formula  case  method  remark  intensity-weighted ⟨ν̃_harm⟩ [1/cm]
β-Si3N4(0001) with 6.0 NH2 and 6.0 NH per nm²  band of the umbrella of CH3 bonded to N (4 modes per cell) at the reacting site before the step N-Hf(NH2)(NMe2)2* + NH3 → N-Hf(NH2)2(NMe2)* + HNMe2 (earlier: Hf(NMe2)4 binds at N-H and loses NMe2 as HNMe2, then NH3 replaces the grafted group's NMe2 with NH2, releasing HNMe2), 1.5 nm² cell  rev-vdW-DF2  such values missed their lab check in r2SCAN+rVV10  1398